Simulation summary

a free-standing (001) film of 6 cation layers cut from tetragonal (P42/nmc) HfO2, indexed on a 3.6 × 3.6 × 5.2 Å cell, with 1 HF taken up on each face per 25 Å² cell
functional: one-shot HSE06 on r2SCAN+rVV10 orbitals and geometries
remark: not checked against measurements; the film left that phase as it relaxed, and what it became depends on the search
surface excess energy per unit area relative to the parent crystal and gaseous HF at 0 K, averaged over both sides: -0.312 J m⁻²
formation energy relative to monoclinic P21/c bulk and gas-phase HF at 0 K: 72.9 meV per cation
ΔE_ads per HF vs. the bare slab (exothermic if negative): -2.610 eV

isolated slab with 8 metal-atom layers built from bulk ferroelectric Pca21 Hf0.5Zr0.5O2 in the (101) orientation, polar c axis, alternating Hf/Zr planes, 2 × (F⁻ added to the positive face, O → F on the negative face) per 37 Å² surface cell
functional: r2SCAN+rVV10
remark: not checked against measurements; includes the effect of the field from its faces' net charge; it may have no barrier to the lower form; only metastable
excess energy normalised to surface area, averaged over both sides, taking the crystal and free HF and H2O at 0 K as zero: 0.916 J m⁻²
energy with respect to the bulk monoclinic (P21/c) phase and isolated HF and H2O molecules at 0 K: 301.6 meV per cation
surface charge-pair formation energy E_f with respect to the clean film (per pair, HF in, H2O out, favorable if negative): -2.966 eV
ΔE above the lowest-energy configuration found for the same film: 26 meV per cation

isolated slab with 6 metal-atom layers built from bulk ferroelectric Pca21 ZrO2 in the (001) orientation, polar axis c, each side gains 4 H2O for every 27 Å² cell, face names follow the film's polarization when cut
functional: HSE06 on r2SCAN+rVV10 geometries
remark: not checked against measurements; the film left that phase as it relaxed, and what it became depends on the search
surface excess energy per unit area relative to the parent crystal and gaseous H2O at 0 K, averaged over both sides: -0.814 J m⁻²
formation energy relative to monoclinic P21/c bulk and gas-phase H2O at 0 K: -163.5 meV per cation